LAK gives cubic ordered Zr₀.₂₅Ti₀.₇₅N (Pm3̄m, no. 221) an electronic DOS in a window of about ±0.4 eV centered on the Fermi energy of 0.399 states/eV per atom.
r²SCAN gives silicon at the phosphorus position (Si_P) in orthorhombic ordered TaAs₀.₅P₀.₅ (Imm2, no. 44) (1-in-9 replacement) (remark: doubtful: the average over energy may be far from the value at the Fermi level itself, and can even change the other way) an electronic DOS in a window of about ±0.4 eV centered on the Fermi energy of 0.200 states/eV per atom.